Q: What does HSE06 hybrid DFT give for CsInCdCl6 (space group P312)?
A: The computed lowest direct bandgap is 5.076 eV.

Task: estimate the MGGAC result for Hf3SSe3Te2 (space group Cm).
Answer: computed lowest direct bandgap 0.656 eV

Q: What does HSE12s give for InB3AsPSb2 (space group I2_12_12_1)?
A: The computed lowest direct bandgap is 0.539 eV.

Q: What does r2SCAN meta-GGA give for Ag2HgSiSTe3 (space group Cm)?
A: The computed lowest direct bandgap is 0.633 eV.